Calculated properties

| Crystal | Space group | Case | Method | Remark | Result |
|---|---|---|---|---|---|
| Ba₃Au₂Ge₄ | C2/m | - | PBEsol | - | heat of formation -0.67 eV per atom |
| (10-11)-oriented Rh₃Sn₄ surface | R-3m | t_film = 3.5 Å | r2SCAN | - | γ_surf 0.97 J/m^2 |
| (100)-oriented InGa₄P₅ surface | I-4m2 | t_film = 7.8 Å | PBEsol | - | γ_surf 0.82 J/m^2 |
| NiCu₂Al₂ | R3m | neutral Al monovacancy (next to 6 Al and 6 Cu), pure-element reservoirs, 35-atom supercell | PET-MAD-S 1.6 (machine-learned potential) | - | formation enthalpy 0.89 eV |
| fcc Ir | Fm-3m | Re substituting for Ir, 6.25% Re | r2SCAN | - | density of states N(E) averaged over approximately EF ± 0.4 eV 0.878 states/eV per atom |
| RhIn2 | Fm-3m | (311) surface, 11.4 Å film | optB88-vdW | doubtful: it includes the strain energy of another functional's geometry | γ_surf 1.23 J/m^2 |
| MgZnS₂ | P-4m2 | +1.5% biaxial strain in the (001) plane | RS-DDH | - | calculated width of the largest electronic gap close to EF 4.062 eV; calculated E_gap (HOMO-LUMO) 4.062 eV |
| (0001)-oriented Pd₃Se₂ surface | R32 | t_film = 13.0 Å | PET-OMat-S (machine-learned potential) | - | γ_surf 0.85 J/m^2 |
| SrCo₂O₃ | Cmmm | - | r2SCAN | - | cell length b 11.36 angstrom; cell length c 3.572 angstrom; ρ 5.386 g cm⁻³; mean nearest-neighbour (NN) spacing 1.978 angstrom; average distance from Sr to its 8 nearest neighbors 2.644 angstrom |
| Ti₂In | I4/mmm | Zn replacing In, 1 out of 9 | HSE06 | - | substitution energy 0.02 eV |
| Sn₃PS₄F₃ | R3 | neutral interstitial H, pure-element reservoirs, 33-atom supercell | MACE-MPA-0 (machine-learned potential) | - | formation enthalpy 0.12 eV |
| Ti3VMn4 | P4/mmm | neutral Ti vacancy (site 1 of 2), 32-atom cell | PBEsol+DMFT | - | largest long-lived d-shell local moment in the paramagnetic state 0.938 Bohr magnetons; maximum short-time (τ = 0) d-shell moment 2.171 Bohr magnetons |